crystal  space group  system  functional  remark  result
VW3Ge4Si4  Imm2, #44  under an applied pressure of 5 GPa  PBE  -  atomic volume 14 Å^3/atom
SnGeBi2Te5  R3m, #160  -0.5% isotropic strain within the (0001) plane  LDA  -  calculated band-gap energy 0.0 eV
NiAs-type MoN  P63/mmc, #194  -  PBE  -  DOS near EF (about ±0.2 eV) 0.484 states/eV per atom; Fermi-surface average of vF 6.759 10⁵ m/s
Ba2Sb  I4/mmm, #139  -  WC  -  DOS near EF (about ±0.2 eV) 0.614 states/eV per atom
ScIn3O6  R3, #146  +1.6% isotropic strain within the (0001) plane  PBEsol  doubtful  hole effective mass (harmonic mean over directions) 2.130 m_e
Li2TaAsO6  P4/m, #83  -  PET-OMAD-S (machine-learned potential)  without LO-TO splitting  ω_max(Γ) 864 cm^-1
Sb4S4BrI3  Pm  +1% uniaxial strain along [001]  PBE+D3(BJ)  -  calculated band-gap energy 1.5 eV
ordered Ga0.5Al0.5N  P3m1, #156  -  PBE  -  atomic volume 11 Å^3/atom